the first transition state in the aqueous cleavage of the In-N bond of In(OH)F(H2O)-NHIn(OH)2(H2O) (a cluster model of InN) by H2O2 (keeping its O-O bond), 3 further explicit waters, etchant at 1 mol/L, a path on which the metal first binds the new group; at this point: In-O forms by B3LYP-D4/C-PCM => In–N distance to the leaving group 2.199 Å, magnitude of the unstable-mode frequency 110 1/cm, forming In–O bond distance 3.041 Å, bond angle between the attacking and departing groups 101 degrees
gas-phase ligand-transfer reaction leading from InCl₃ + Al(N(CH₃)₂)3 to In(N(CH₃)₂)Cl₂ + Al(N(CH₃)₂)2Cl by ωB97X-D3(BJ) => r_In–N (new bond in product 1) 1.98 Å, Mayer bond order (MBO) of the newly formed In–N bond in the first product 1.10, Hirshfeld charge of In in the first product 0.66 e, distance between the newly bonded Al and Cl atoms in the second product 2.10 Å, MBO of the newly formed Al–Cl bond in product 2 1.13, Hirshfeld charge on Al in the second product 0.57 e